Calculated properties

rhombohedral intermetallic Sc$_{4}$Cu$_{2}$AgGa (space group R-3m, no. 166)
functional: DFT (r2SCAN)
ΔH$_{f}$: -0.37 eV per atom

orthorhombic intermetallic LaInGaSn (space group Pmmm, no. 47)
functional: DFT (r2SCAN)
ΔH$_{f}$: -0.56 eV per atom

monoclinic potassium scandium titanium telluride (K$_{3}$Sc$_{2}$TiTe$_{6}$) (space group C2/m, no. 12)
functional: r2SCAN+rVV10
ΔH$_{f}$: -1.33 eV per atom

triclinic lithium copper protactinium selenide (LiCuPa$_{2}$Se$_{6}$) (space group P1, no. 1)
functional: r2SCAN+rVV10
ΔH$_{f}$: -1.22 eV per atom

tetragonal strontium copper cadmium fluoride (SrCu$_{2}$CdF$_{8}$) (space group I-4, no. 82)
functional: DFT (r2SCAN)
ΔH$_{f}$: -2.53 eV per atom

NbPdAu (space group I4mm)
functional: DFT (r2SCAN)
ΔH$_{f}$: -0.25 eV per atom

Chevrel-phase EuMo$_{6}$Se$_{8}$
functional: DFT (r2SCAN)
ΔH$_{f}$: -0.85 eV per atom

monoclinic copper magnesium fluoride (Cu$_{2}$MgF$_{8}$) (space group P2$_{1}$/c, no. 14)
functional: DFT (r2SCAN)
ΔH$_{f}$: -2.15 eV per atom

orthorhombic ordered W$_{0.5}$Mo$_{0.5}$C (space group Pmm2, no. 25)
functional: DFT (r2SCAN)
ΔH$_{f}$: -0.17 eV per atom

tetragonal manganese gallium chromium selenide (Mn$_{3}$Ga$_{2}$Cr$_{12}$Se$_{24}$) (space group I-4m2, no. 119)
functional: DFT (r2SCAN)
ΔH$_{f}$: -0.86 eV per atom

tetragonal yttrium platinum telluride (Y$_{5}$PtTe$_{4}$) (space group I4/mmm, no. 139)
functional: r2SCAN+rVV10
ΔH$_{f}$: -1.49 eV per atom

Ca7Al3N2 (space group Cmmm)
functional: DFT (r2SCAN)
ΔH$_{f}$: -0.59 eV per atom

tetragonal iridium iron silicide (Ir$_{2}$FeSi) (space group P4/mmm, no. 123)
functional: DFT (r2SCAN)
ΔH$_{f}$: -0.41 eV per atom

monoclinic lead cadmium fluoride (PbCd$_{2}$F$_{6}$) (space group C2/m, no. 12)
functional: DFT (r2SCAN)
ΔH$_{f}$: -2.45 eV per atom

cubic intermetallic TaWZn$_{4}$ (space group F-43m, no. 216)
functional: DFT (r2SCAN)
ΔH$_{f}$: -0.07 eV per atom

VHTe2 (space group R3m)
functional: r2SCAN+rVV10
ΔH$_{f}$: -0.31 eV per atom

monoclinic MoIBr$_{3}$ (space group C2/m, no. 12)
functional: r2SCAN+U+rVV10
ΔH$_{f}$: -0.52 eV per atom

orthorhombic ordered Ba$_{0.75}$Sr$_{0.25}$Te (space group Cmmm, no. 65)
functional: r2SCAN+rVV10
ΔH$_{f}$: -2.09 eV per atom

LaRh2P (space group Cmcm)
functional: DFT (r2SCAN)
ΔH$_{f}$: -1.16 eV per atom

rhombohedral potassium thallium scandium fluoride (K$_{2}$TlSc$_{3}$F$_{12}$) (space group R-3m, no. 166)
functional: DFT (r2SCAN)
ΔH$_{f}$: -3.72 eV per atom

orthorhombic NaSi$_{2}$N$_{3}$ (space group Cmc2$_{1}$, no. 36)
functional: DFT (r2SCAN)
ΔH$_{f}$: -1.22 eV per atom

tetragonal molybdenum aluminum silicide (Mo$_{2}$AlSi) (space group P4mm, no. 99)
functional: DFT (r2SCAN)
ΔH$_{f}$: -0.29 eV per atom

Mg5Cu4Ag (space group P4/mmm)
functional: DFT (r2SCAN)
ΔH$_{f}$: -0.09 eV per atom

orthorhombic terbium platinum germanide (TbPtGe) (space group Pnma, no. 62)
functional: DFT (r2SCAN)
ΔH$_{f}$: -1.24 eV per atom